compound	symmetry	method	remark	result
PtSiS	No. 29	DFT (r2SCAN)	-	single-crystal elastic constant C11 325 GPa; single-crystal elastic constant C12 75.9 GPa; single-crystal elastic constant C13 74.8 GPa; single-crystal elastic constant C22 304 GPa; single-crystal elastic constant C23 68.6 GPa; single-crystal elastic constant C33 336 GPa
GeP7	No. 14	DFT (r2SCAN)	-	single-crystal elastic constant C44 15.2 GPa; single-crystal elastic constant C55 16.3 GPa; single-crystal elastic constant C66 13.3 GPa; single-crystal elastic constant C15 -1.1 GPa; single-crystal elastic constant C25 -0.6 GPa; single-crystal elastic constant C35 -1.9 GPa
LiGaN4H8	No. 4	r2SCAN+rVV10	-	single-crystal elastic constant C11 31.4 GPa; single-crystal elastic constant C12 19.0 GPa; single-crystal elastic constant C13 4.4 GPa; single-crystal elastic constant C22 21.2 GPa; single-crystal elastic constant C23 7.8 GPa; single-crystal elastic constant C33 32.3 GPa
La2CuAu intermetallic	No. 26	DFT (r2SCAN)	-	single-crystal elastic constant C44 9.9 GPa; single-crystal elastic constant C55 20.4 GPa; single-crystal elastic constant C66 20.4 GPa
Rh4Ge3As	No. 6	DFT (r2SCAN)	-	single-crystal elastic constant C46 -0.3 GPa
SrGa2SnO6 (strontium gallium tin oxide)	No. 148	DFT (r2SCAN)	-	single-crystal elastic constant C11 270 GPa; single-crystal elastic constant C12 98.0 GPa; single-crystal elastic constant C13 45.9 GPa; single-crystal elastic constant C33 158 GPa; single-crystal elastic constant C44 31.6 GPa; single-crystal elastic constant C14 -1.2 GPa
ZnVF5	C2/c	r2SCAN+U	elastically unstable	single-crystal elastic constant C11 189 GPa; single-crystal elastic constant C12 30.8 GPa; single-crystal elastic constant C13 68.1 GPa; single-crystal elastic constant C22 165 GPa; single-crystal elastic constant C23 59.9 GPa; single-crystal elastic constant C33 134 GPa
Rb6Te2O9	No. 15	DFT (r2SCAN)	-	single-crystal elastic constant C46 2.2 GPa
YScCr2B8 (yttrium scandium chromium boride)	No. 26	DFT (r2SCAN)	-	single-crystal elastic constant C44 246 GPa; single-crystal elastic constant C55 208 GPa; single-crystal elastic constant C66 205 GPa
ScMgAu2Ga2 intermetallic	No. 164	DFT (r2SCAN)	-	single-crystal elastic constant C11 207 GPa; single-crystal elastic constant C12 94.9 GPa; single-crystal elastic constant C13 42.6 GPa; single-crystal elastic constant C33 113 GPa; single-crystal elastic constant C44 22.6 GPa; single-crystal elastic constant C14 -4.0 GPa
La5Ge2P2	No. 64	r2SCAN+rVV10	-	single-crystal elastic constant C11 126 GPa; single-crystal elastic constant C12 37.4 GPa; single-crystal elastic constant C13 41.4 GPa; single-crystal elastic constant C22 126 GPa; single-crystal elastic constant C23 37.6 GPa; single-crystal elastic constant C33 121 GPa
C22H24N2NiO8	No. 2	r2SCAN+rVV10	-	single-crystal elastic constant C44 9.5 GPa; single-crystal elastic constant C55 36.4 GPa; single-crystal elastic constant C66 13.2 GPa; single-crystal elastic constant C14 -10.6 GPa; single-crystal elastic constant C15 25.0 GPa; single-crystal elastic constant C16 -8.3 GPa
CaMn3Ga4O12 (calcium manganese gallium oxide)	No. 204	r2SCAN+U	-	single-crystal elastic constant C11 315 GPa; single-crystal elastic constant C12 152 GPa; single-crystal elastic constant C44 95.2 GPa
VSrSiO5	No. 15	r2SCAN+U	-	single-crystal elastic constant C44 27.2 GPa; single-crystal elastic constant C55 98.8 GPa; single-crystal elastic constant C66 59.5 GPa; single-crystal elastic constant C15 51.0 GPa; single-crystal elastic constant C25 5.3 GPa; single-crystal elastic constant C35 -29.1 GPa
Sr3Ag4Ge4 (strontium silver germanide)	No. 71	DFT (r2SCAN)	-	single-crystal elastic constant C44 32.4 GPa; single-crystal elastic constant C55 24.0 GPa; single-crystal elastic constant C66 25.9 GPa
BiSn4Se5 (bismuth tin selenide)	No. 79	r2SCAN+rVV10	elastically unstable	single-crystal elastic constant C16 -25.0 GPa
BaB2S4	No. 9	DFT (r2SCAN)	-	single-crystal elastic constant C46 -3.1 GPa
MgNiCo5O12	P1	r2SCAN+U+rVV10	-	single-crystal elastic constant C11 358 GPa; single-crystal elastic constant C12 103 GPa; single-crystal elastic constant C13 30.1 GPa; single-crystal elastic constant C22 361 GPa; single-crystal elastic constant C23 30.3 GPa; single-crystal elastic constant C33 84.8 GPa
Y2Ir5ZnB2	P4/mbm	DFT (r2SCAN)	-	single-crystal elastic constant C11 274 GPa; single-crystal elastic constant C12 200 GPa; single-crystal elastic constant C13 163 GPa; single-crystal elastic constant C33 287 GPa; single-crystal elastic constant C44 104 GPa; single-crystal elastic constant C66 108 GPa
La3CTe	No. 11	r2SCAN+rVV10	-	single-crystal elastic constant C46 -1.7 GPa
MgPd3O6 (magnesium palladium oxide)	No. 65	DFT (r2SCAN)	-	single-crystal elastic constant C44 24.2 GPa; single-crystal elastic constant C55 66.9 GPa; single-crystal elastic constant C66 103 GPa
Ca6MgAg2 intermetallic	No. 71	DFT (r2SCAN)	-	single-crystal elastic constant C44 10.4 GPa; single-crystal elastic constant C55 11.3 GPa; single-crystal elastic constant C66 13.5 GPa
Na2SiO2(OH)2·5H2O	No. 4	r2SCAN+rVV10	-	single-crystal elastic constant C44 18.7 GPa; single-crystal elastic constant C55 15.0 GPa; single-crystal elastic constant C66 17.1 GPa; single-crystal elastic constant C15 -3.4 GPa; single-crystal elastic constant C25 1.0 GPa; single-crystal elastic constant C35 -0.6 GPa
MnV4O12 (manganese vanadium oxide)	No. 1	r2SCAN+U	-	single-crystal elastic constant C11 184 GPa; single-crystal elastic constant C12 43.8 GPa; single-crystal elastic constant C13 39.4 GPa; single-crystal elastic constant C22 177 GPa; single-crystal elastic constant C23 80.2 GPa; single-crystal elastic constant C33 125 GPa
Sr3N2	R-3c	DFT (r2SCAN)	-	single-crystal elastic constant C11 103 GPa; single-crystal elastic constant C12 50.4 GPa; single-crystal elastic constant C13 32.9 GPa; single-crystal elastic constant C33 89.5 GPa; single-crystal elastic constant C44 25.7 GPa; single-crystal elastic constant C14 3.9 GPa
MgCaOS	No. 29	DFT (r2SCAN)	-	single-crystal elastic constant C44 39.8 GPa; single-crystal elastic constant C55 34.6 GPa; single-crystal elastic constant C66 38.7 GPa
α-silver orthovanadate	-	DFT (r2SCAN)	-	single-crystal elastic constant C44 11.5 GPa; single-crystal elastic constant C55 14.6 GPa; single-crystal elastic constant C66 17.8 GPa; single-crystal elastic constant C15 -0.4 GPa; single-crystal elastic constant C25 -0.4 GPa; single-crystal elastic constant C35 5.7 GPa
Er4BaSi5O17	No. 11	DFT (r2SCAN)	-	single-crystal elastic constant C44 48.1 GPa; single-crystal elastic constant C55 66.2 GPa; single-crystal elastic constant C66 69.5 GPa; single-crystal elastic constant C15 9.0 GPa; single-crystal elastic constant C25 19.3 GPa; single-crystal elastic constant C35 -18.3 GPa
Fe4Ti2O9 (iron titanium oxide)	No. 2	r2SCAN+U	-	single-crystal elastic constant C44 75.4 GPa; single-crystal elastic constant C55 81.1 GPa; single-crystal elastic constant C66 64.5 GPa; single-crystal elastic constant C14 -11.3 GPa; single-crystal elastic constant C15 -11.8 GPa; single-crystal elastic constant C16 -7.0 GPa
ScRh3Sn2	P-3m1	DFT (r2SCAN)	elastically unstable	single-crystal elastic constant C11 242 GPa; single-crystal elastic constant C12 144 GPa; single-crystal elastic constant C13 103 GPa; single-crystal elastic constant C33 237 GPa; single-crystal elastic constant C44 -1.5 GPa; single-crystal elastic constant C14 -19.8 GPa
calcium cyanamide	No. 166	DFT (r2SCAN)	-	single-crystal elastic constant C11 105 GPa; single-crystal elastic constant C12 38.2 GPa; single-crystal elastic constant C13 56.1 GPa; single-crystal elastic constant C33 217 GPa; single-crystal elastic constant C44 5.7 GPa; single-crystal elastic constant C14 -3.4 GPa
Y3Zr2Zn3 intermetallic	No. 71	DFT (r2SCAN)	-	single-crystal elastic constant C44 28.6 GPa; single-crystal elastic constant C55 53.7 GPa; single-crystal elastic constant C66 47.1 GPa